First-principles data

formula	symmetry	system	theory	remark	migration volume (along c) [Å³]	Vineyard attempt frequency (along c) [THz]	magnitude of the saddle's imaginary frequency (along c) [THz]
HfAl	Cmcm	Al on Hf's site paired with one Hf vacancy	DFT-r2SCAN	not checked against measurements; its lowest form is Al vacancy plus 2 × Al on Hf's site; a lower path may exist	7.1	1.5	1.6
orthorhombic yttrium monosilicide	Cmcm	Si–vacancy pair on the Y sublattice	DFT-r2SCAN	not checked against measurements; a lower path may exist	5.0	15	1.5